{"formula": "cubic SrCaHfGeO6", "sg": "F-43m, no. 216", "xc": "r2SCAN meta-GGA", "remark": "doubtful: it includes the strain energy of another functional's geometry", "energy of mixing ΔE_mix (reference states: Sr2HfGeO6 and Ca2HfGeO6, both in space group Fm-3m) [meV/atom]": 2.369}
{"formula": "GeSb2Se2Te2", "case": "2D sheet", "xc": "HSE06@PBE", "remark": "doubtful", "IP [eV]": 4.93}
{"formula": "orthorhombic Cs2PbSnICl5", "sg": "Pmmm, no. 47", "xc": "DFT (PBE)", "mh* (harmonic average over directions) [m0]": 0.150}
{"formula": "trigonal CuGaS2 (copper gallium sulfide)", "sg": "P3m1, no. 156", "case": "neutral point defect V_Cu, -4.5% biaxial (0001) strain, 36-atom supercell, elemental reference states", "xc": "DFT (PBE)", "defect formation energy [eV]": -0.21}